amorphous mixed oxide of indium, gallium and zinc in the atomic proportions 2:1:3, hydroxyl's H at interstitial H (charge -1; with two electrons trapped on metals) / LAK on r2SCAN geometries (remark: such values missed their lab check, which had only other elements; a learned potential made the glass; most sites may ionize in a larger cell; some sites aren't minima in HSE06; most sites include a lasting rearrangement of the glass; most sites are probably less stable than at charge +1) / magnitude of the ²H NQCC C_Q, 29-site average 0.214 MHz / smallest ²H NMR quadrupolar coupling magnitude C_Q in a set of 29 sites 0.082 MHz / max. absolute ²H QCC (C_Q, 29 sites) 0.305 MHz / spread (1 s.d.) in the absolute value of the nuclear quadrupole coupling constant C_Q of ²H among 29 sites 0.062 MHz / absolute ²H quadrupole coupling constant C_Q, averaged over the 5 sites where the attached O is coordinated by 2 In and 1 Zn 0.197 MHz / absolute ²H quadrupole coupling constant C_Q, averaged over the 6 sites where the attached O is coordinated by 1 In and 2 Zn 0.251 MHz
amorphous mixed oxide of indium, gallium and zinc in the atomic proportions 3:1:2, H on metal at interstitial H (charge -1) / LAK on r2SCAN geometries (remark: such values missed their lab check, which had only other elements; a learned potential made the glass; some sites aren't minima in HSE06; some sites include a lasting rearrangement of the glass; most sites probably have a lower form) / size of the quadrupole coupling C_Q of ²H, mean over the 10 sites where it's bonded to 1 In and 1 Zn 0.053 MHz / size of the quadrupole coupling C_Q of ²H, mean over the 3 sites where it's bonded to 2 Zn 0.066 MHz
amorphous mixed oxide of indium, gallium and zinc in the atomic proportions 1:3:6, H on metal at an O vacancy holding one H (charge -1; with two electrons trapped on metals) / r2SCAN meta-GGA (remark: such values missed their lab check, which had only other elements; a learned potential made the glass; some sites may ionize in a larger cell; some sites aren't minima in HSE06; some sites include a lasting rearrangement of the glass; most sites are probably less stable than at charge +1) / magnitude of the ²H NQCC C_Q, 31-site average 0.064 MHz / smallest ²H NMR quadrupolar coupling magnitude C_Q in a set of 31 sites 0.028 MHz / max. absolute ²H QCC (C_Q, 31 sites) 0.096 MHz / spread (1 s.d.) in the absolute value of the nuclear quadrupole coupling constant C_Q of ²H among 31 sites 0.014 MHz / size of the quadrupole coupling C_Q of ²H, mean over the 7 sites where it's bonded to 1 Ga and 1 Zn 0.073 MHz / size of the quadrupole coupling C_Q of ²H, mean over the 3 sites where it's bonded to 1 Ga and 2 Zn 0.047 MHz
low-density non-crystalline InGaZnO4 (mass density 5.53 g/cm³), H on metal at an O vacancy holding one H (charge -1; with two electrons trapped on metals) / r2SCAN meta-GGA (remark: such values missed their lab check, which had only other elements; a learned potential made the glass; some sites may ionize in a larger cell; some sites aren't minima in HSE06; some sites include a lasting rearrangement of the glass; most sites are probably less stable than at charge +1) / size of the quadrupole coupling C_Q of ²H, mean over the 4 sites where it's bonded to 1 In and 1 Zn 0.055 MHz / size of the quadrupole coupling C_Q of ²H, mean over the 3 sites where it's bonded to 2 Zn 0.057 MHz
amorphous gallium-zinc oxide (1:5 Ga:Zn), H on metal at an O vacancy holding two H (charge +2) / LAK on r2SCAN geometries (remark: such values missed their lab check, which had only other elements; a learned potential made the glass; some sites include a lasting rearrangement of the glass) / magnitude of the ²H NQCC C_Q, 7-site average 0.058 MHz / smallest ²H NMR quadrupolar coupling magnitude C_Q in a set of 7 sites 0.040 MHz / max. absolute ²H QCC (C_Q, 7 sites) 0.075 MHz / spread (1 s.d.) in the absolute value of the nuclear quadrupole coupling constant C_Q of ²H among 7 sites 0.014 MHz / size of the quadrupole coupling C_Q of ²H, mean over the 4 sites where it's bonded to 1 Ga and 1 Zn 0.069 MHz / size of the quadrupole coupling C_Q of ²H, mean over the 3 sites where it's bonded to 2 Zn 0.044 MHz
amorphous In-Zn oxide (In:Zn = 2:1), H on metal at an O vacancy holding one H (charge -1; with two electrons trapped on metals) / LAK on r2SCAN geometries (remark: such values missed their lab check, which had only other elements; a learned potential made the glass; most sites may ionize in a larger cell; some sites aren't minima in HSE06; some sites include a lasting rearrangement of the glass; most sites are probably less stable than at charge +1) / magnitude of the ²H NQCC C_Q, 22-site average 0.050 MHz / smallest ²H NMR quadrupolar coupling magnitude C_Q in a set of 22 sites 0.027 MHz / max. absolute ²H QCC (C_Q, 22 sites) 0.080 MHz / spread (1 s.d.) in the absolute value of the nuclear quadrupole coupling constant C_Q of ²H among 22 sites 0.014 MHz / size of the quadrupole coupling C_Q of ²H, mean over the 11 sites where it's bonded to 2 In 0.053 MHz / size of the quadrupole coupling C_Q of ²H, mean over the 5 sites where it's bonded to 1 In and 1 Zn 0.045 MHz
amorphous mixed oxide of indium, gallium and zinc in the atomic proportions 3:2:1, hydroxyl's H at interstitial H (charge -1; with two electrons trapped on metals) / LAK on r2SCAN geometries (remark: such values missed their lab check, which had only other elements; a learned potential made the glass; most sites may ionize in a larger cell; some sites aren't minima in HSE06; some sites include a lasting rearrangement of the glass; most sites are probably less stable than at charge +1) / mean absolute value of C_Q(H-2) over the 3 sites where its O neighbour is bonded to 3 In 0.257 MHz / absolute ²H quadrupole coupling constant C_Q, averaged over the 6 sites where the attached O is coordinated by 1 In and 1 Ga 0.249 MHz / size of the quadrupole coupling C_Q of ²H (mean over the 3 sites where its O is bonded to 1 In, 1 Ga and 1 Zn) 0.242 MHz